1. NdZnIn3 (space group I4mm): hybrid DFT (HSE06) computed band-gap energy 0.0 eV
2. SrCu3Al2 (space group P6/mmm, #191): r2SCAN+SOC computed band-gap energy 0.0 eV
3. Rb4TeSSe4 (space group Cm, #8), biaxially strained by +1.6% in the (100) plane: DD-RSH-CAM computed band-gap energy 2.3 eV
4. Cs2PbF6 (space group Fm-3m, #225), fixed Cs2SnF6 cell: RS-DDH computed band-gap energy 8.4 eV
5. Ni4Au5 (space group I4/mmm), on the lattice of Pd4Au5: DFT (PBEsol) computed band-gap energy 0.0 eV
6. InGaAl5P7 (space group R3m, #160), biaxially strained by -1% in the (0001) plane: revPBE0 computed band-gap energy 2.4 eV
7. K2NiF4-type Ca2GeO4, biaxially strained by +0.75% in the (100) plane: PBEsol+D3 computed band-gap energy 3.0 eV
8. Zn2Ga2S5 (space group P63/mmc, #194): hybrid DFT (HSE06) computed band-gap energy 2.0 eV